Calculated properties

- aqueous-phase [Ni(CH2N5)2(OH)(H2O)3]−, octahedral, triplet, ligand bound by 2 ring N; ligand, in any protonation state: 5-aminotetrazolate: B3LYP-D4/C-PCM with 12 explicit outer waters (remark: a species may have a lower form) mean bond length from Ni to the ligand's ring N 2.094 Å, mean bond length from Ni to hydroxide 2.056 Å, mean bond length from Ni to water 2.161 Å, number of hydrogen bonds donated to the outer waters 7, number of hydrogen bonds accepted from the outer waters 8